Calculated properties

When an O vacancy (charge +1; the missing O was bonded to 2 Ga and 1 Zn; nearest metals Ga at 1.6 Å, Zn at 1.9 Å, Ga at 2.5 Å, Ga at 3.0 Å and In at 3.5 Å) in amorphous mixed oxide of indium, gallium and zinc in the atomic proportions 1:3:2 is calculated with HSE06 on r2SCAN geometries (remark: not checked against measurements; a learned potential made the glass; it may ionize in a larger cell; this form is never the stable one in HSE06), the standard deviation of the complete electron paramagnetic resonance line shape from hyperfine coupling to indium, gallium and hydrogen nuclei is 116.5 mT, the standard deviation of the full EPR spectrum due to In, Ga and H hyperfine splittings excluding the largest-contributing nucleus is 36.0 mT and the spin PR (fraction of the ~170-atom supercell) is 0.028.
When an O vacancy (charge +1; the missing O was bonded to 2 In, 1 Ga and 1 Zn; nearest metals Ga at 1.7 Å, In at 2.4 Å, Zn at 2.6 Å, In at 2.8 Å and Zn at 3.2 Å) in amorphous InGaZnO4 is calculated with HSE06 on r2SCAN geometries (remark: not checked against measurements; a learned potential made the glass; this form is never the stable one in HSE06), the standard deviation of the complete electron paramagnetic resonance line shape from hyperfine coupling to indium, gallium and hydrogen nuclei is 84.4 mT, the standard deviation of the full EPR spectrum due to In, Ga and H hyperfine splittings excluding the largest-contributing nucleus is 53.6 mT and the spin PR (fraction of the ~170-atom supercell) is 0.041.
When an O vacancy (charge +1; the missing O was bonded to 2 In and 1 Ga; nearest metals Ga at 2.0 Å, In at 2.3 Å, In at 2.7 Å, Zn at 3.6 Å and Ga at 3.8 Å) in amorphous mixed oxide of indium, gallium and zinc in the atomic proportions 10:1:1 is calculated with LAK on r2SCAN geometries (remark: not checked against measurements; a learned potential made the glass; this form is never the stable one in HSE06), the standard deviation of the complete electron paramagnetic resonance line shape from hyperfine coupling to indium, gallium and hydrogen nuclei is 82.2 mT, the standard deviation of the full EPR spectrum due to In, Ga and H hyperfine splittings excluding the largest-contributing nucleus is 41.1 mT and the spin PR (fraction of the ~180-atom supercell) is 0.041.
When an O vacancy (charge +1; the missing O was bonded to 1 In and 3 Zn; nearest metals Zn at 1.7 Å, In at 1.8 Å, Zn at 2.2 Å, Zn at 2.7 Å and In at 3.2 Å) in amorphous indium zinc oxide with an atomic In:Zn ratio of 1:2 is calculated with HSE06 on r2SCAN geometries (remark: not checked against measurements; a learned potential made the glass; it may ionize in a larger cell; this form is never the stable one in HSE06), the standard deviation of the complete electron paramagnetic resonance line shape from hyperfine coupling to indium, gallium and hydrogen nuclei is 222.3 mT, the standard deviation of the full EPR spectrum due to In, Ga and H hyperfine splittings excluding the largest-contributing nucleus is 22.1 mT and the spin PR (fraction of the ~160-atom supercell) is 0.063.